Ba2PuPoO6 [P-1] was studied in r2SCAN+U, where its modulus of the Pu atomic spin moment with SO coupling equals 3.38 μ_B and its total ms (with SOC) equals 3.83 μB per formula unit.

Within r2SCAN+U, Tl3Cu2CrF9 [C2/m] is found to have a modulus of the Cu atomic spin moment with SO coupling of 0.41 μ_B, a modulus of the Cr atomic spin moment with SO coupling of 2.42 μ_B and a total ms (with SOC) of 3.99 μB per formula unit.